Calculated properties

[PET-OMat-S (machine-learned potential)] LiLuTe2 [P3m1]: bulk modulus B_0 = 30 GPa
[GGA-PBEsol] KIrTe2 [P-3m1]: cell volume per atom = 27.7 Å³/atom
[PBE0] cubic distrontium silicide [Fm-3m]: computed minimum direct band gap = 1.401 eV
[PET-MAD-S 1.6 (machine-learned potential)] RbIF [I4/mmm] (remark: without LO-TO splitting): ω_max(Γ) = 280 cm⁻¹
[SevenNet-l3i5 (machine-learned potential)] RuTiAl [I4mm]: frequency of the lowest Γ-point optical mode (negative values denote imaginary frequencies) = 103.7 cm⁻¹
[HSE] ScSi2 [Cmcm]: electronic density of states near the Fermi level (within about 0.2 eV) = 0.301 states/eV per atom
[GGA-PBEsol] CsSiSe3 [P-1]: frequency of the lowest Γ-point optical mode (negative values denote imaginary frequencies) = 39.51 cm⁻¹, ε_∞ (isotropic average) = 6.180, directionally averaged long-wavelength refractive index = 2.486
[HSE06+BSE] Be3SO2 [Cmc2_1]: binding energy of the lowest zero-momentum exciton = 0.547 eV, excitation energy of the lowest-lying bright excitonic state = 6.107 eV, n(589 nm) with excitonic effects = 2.174
[DD-r²SCANH] ZnHOF [R3m], started as Cm: computed E_gap = 7.61 eV [experiment: ZnHOF (Pna21): optical gap 3.6 eV (298 K, direct transition assumed, UV-Vis Tauc plot)]
[HSE] GaAlB2AsP3 [Pm]: crystallographic density D_x = 3.619 g/cc, avg. NN distance r_NN = 2.083 Å, lattice parameter a = 6.171 Å, cell parameter along the b axis = 3.566 Å, c = 6.309 Å, β (conventional cell) = 109.0 °
[MN15] Li2BaP2 [I4/mmm]: computed E_gap = 2.04 eV
[r²SCAN] MgPb2ZnSe4 [P-42m]: cell volume per atom = 31.4 Å³/atom